{"formula": "a shorted capacitor of polar (Pca21) Hf0.5Zr0.5O2 (001) between Ti-ended TiN(111) electrodes", "case": "8 cation planes thick, ordered alloy, rock-salt TiN strained to fit the film, abrupt single-domain model, polarization counted from cubic fluorite, with Pt in place of the metal of the electrode's first plane at its top interface, polarized toward the top interface", "xc": "r2SCAN+rVV10", "remark": "not checked against measurements; an electrode reconstructed", "out-of-plane polarization in the film's middle as a share of the bulk's [%]": 126}
{"formula": "short-circuited Ru(0001)/Pca2_1-HfO2(111)/Ru(0001) heterostructure", "case": "6 cation planes thick, hcp Ru strained to fit the film, abrupt single-domain model, polarization counted from cubic fluorite, with 1/2 O removed and 1/2 F added for each outermost cation at its top interface, polarized toward the top interface", "xc": "r2SCAN+rVV10", "remark": "not checked against measurements", "out-of-plane polarization in the film's middle as a share of the bulk's [%]": 105}
{"formula": "a shorted capacitor of polar (Pca21) Hf0.5Zr0.5O2 (001) between RuAl(110) electrodes", "case": "8 cation planes thick, ordered alloy, CsCl-type RuAl strained to fit the film, abrupt single-domain model, polarization counted from cubic fluorite, with 1 O added for each outermost cation at its top interface, polarized toward the top interface", "xc": "r2SCAN+rVV10", "remark": "not checked against measurements", "out-of-plane polarization in the film's middle as a share of the bulk's [%]": 98}
{"formula": "a shorted capacitor of polar (Pca21) Hf0.5Zr0.5O2 (111) between Rh(111) electrodes", "case": "6 cation planes thick, ordered alloy, fcc Rh strained to fit the film, abrupt single-domain model, polarization counted from cubic fluorite, with 1/2 H added for each outermost cation at its top interface, polarized away from the top interface", "xc": "r2SCAN+rVV10", "remark": "not checked against measurements", "out-of-plane polarization in the film's middle as a share of the bulk's [%]": 101}
{"formula": "short-circuited Pt(111)/Hf0.5Zr0.5O2(111)/Pt(111) capacitor with the film in the ferroelectric Pca2_1 phase", "case": "6 cation planes thick, ordered alloy, fcc Pt strained to fit the film, abrupt single-domain model, polarization counted from cubic fluorite, with 1/2 O added for each outermost cation at its top interface, polarized away from the top interface", "xc": "r2SCAN+rVV10", "remark": "not checked against measurements; an electrode reconstructed", "out-of-plane polarization in the film's middle as a share of the bulk's [%]": 73}
{"formula": "w-Al0.67Sc0.33N(0001) capacitor (Pt(111) electrodes, shorted, V = 0)", "case": "8 cation planes thick, ordered alloy with zigzag chains of the rarer cation, fcc Pt strained to fit the film, single domain, with 1/3 F added for each outermost cation at its top interface, polarized away from the top interface", "xc": "r2SCAN+rVV10", "remark": "not checked against measurements; an interface reacted", "out-of-plane polarization in the film's middle as a share of the bulk's [%]": 101}
{"formula": "shorted SrRuO3(001)/PbTiO3(001)/SrRuO3(001) MFM stack (tetragonal P4mm ferroelectric, RuO2 electrode termination)", "case": "17 cation planes thick, ending in PbO, cubic perovskite SrRuO3 strained to fit the film, abrupt single-domain model, with Ca in place of all the outermost cations at its top interface, polarized toward the top interface", "xc": "r2SCAN+rVV10", "remark": "not checked against measurements; a band edge is near the Fermi level in r2SCAN+rVV10, so carriers may spill into the film", "out-of-plane polarization in the film's middle as a share of the bulk's [%]": 69}
{"formula": "w-Al0.86B0.14N(0001) capacitor (Ir(111) electrodes, shorted, V = 0)", "case": "8 cation planes thick, ordered alloy with zigzag chains of the rarer cation, fcc Ir strained to fit the film, abrupt single-domain model", "xc": "r2SCAN+rVV10", "remark": "not checked against measurements", "out-of-plane polarization in the film's middle as a share of the bulk's [%]": 99}
{"formula": "a shorted capacitor of tetragonal (P4mm) PbZr0.5Ti0.5O3 (001) between Ru(0001) electrodes", "case": "11 cation planes thick, ending in PbO, ordered alloy, hcp Ru strained to fit the film, single domain", "xc": "r2SCAN+rVV10", "remark": "not checked against measurements; an interface reacted", "out-of-plane polarization in the film's middle as a share of the bulk's [%]": 109}